DFT results

Zr2GeTe (space group P63/mmc) / DFT (r2SCAN) / bulk modulus K 103 GPa
Sr2GeO4 (space group Pna21, No. 33) / DFT (r2SCAN) / bulk modulus K 85 GPa
DySb (space group Fm-3m) / DFT (r2SCAN) / bulk modulus K 66 GPa
Sr23Hf4SnO32 (space group Cmmm, No. 65) / DFT (r2SCAN) / bulk modulus K 94 GPa
Cu2MgIn2S5 (space group I-42d, No. 122) / r2SCAN+rVV10 / bulk modulus K 73 GPa
PrAsO3 (space group P21/m, No. 11) / r2SCAN+rVV10 / bulk modulus K 119 GPa
InIr2O6 (space group P21/m, No. 11) / DFT (r2SCAN) / bulk modulus K 196 GPa
Tm2Te5O13 (space group P-1, No. 2) / r2SCAN+rVV10 / bulk modulus K 51 GPa
BaPb(BO3)2 (space group R-3, No. 148) / r2SCAN+rVV10 / bulk modulus K 100 GPa
BeB2C2 (space group Pmmn, No. 59) / DFT (r2SCAN) / bulk modulus K 202 GPa
DyCu4Ga8 (space group I4/mmm, No. 139) / DFT (r2SCAN) / bulk modulus K 101 GPa
Ba3OTe2 (space group P4/nmm, No. 129) / r2SCAN+rVV10 / bulk modulus K 29 GPa
Er6MnBi2 (space group P-62m, No. 189) / DFT (r2SCAN) / bulk modulus K 58 GPa
Ti4AlN2 (space group Cmcm) / DFT (r2SCAN) / bulk modulus K 185 GPa
Pt3Bi4Te2 (space group P31m, No. 157) / DFT (PBEsol) / bulk modulus K 53 GPa
MgB2O4 (space group P21/c, No. 14) / DFT (r2SCAN) / bulk modulus K 162 GPa